adsorbate-free α-Fe₂O₃(011̄2), reaction Fe* + WF6(g) → [1 W in Fe's place, with 3 F adsorbed]* + FeF3(g) at a top Fe atom (originally bonded to 5 O), surface area of 1.35 nm² per cell; rev-vdW-DF2//r²SCAN+rVV10 (remark: not checked against measurements; a structure isn't fully relaxed); ΔE_rxn of the conversion 0.25 eV
wurtzite GaN (#186), substitutional Fe impurity at the Ga site neighboring the N self-interstitial, charge -1, spin 3/2, about Cs symmetry, nucleus: N with 3 Ga at 1.91 Å and 1 Fe at 2.10 Å, 2.1 Å from the atom with the most spin; r²SCAN on HSE06 geometries; CQ(¹⁴N) -1.11 MHz; N↑ − N↓ in the atom's Voronoi cell 0.082 electrons